First-principles data

tantalum niobium carbide (TaNb2C2) (space group #166), vanadium replacing Nb, 1/14 substitution by HSE06 hybrid DFT => near-Fermi-level density of states (DOS, window half-width ≈ 0.4 eV) 0.319 states/eV per atom
intermetallic CuAl5 (space group #187), neutral Cu-on-Al antisite defect (Cu_Al) (site 2 of 3), 24-atom simulation cell by GAM => near-Fermi-level density of states (DOS, window half-width ≈ 0.4 eV) 0.379 states/eV per atom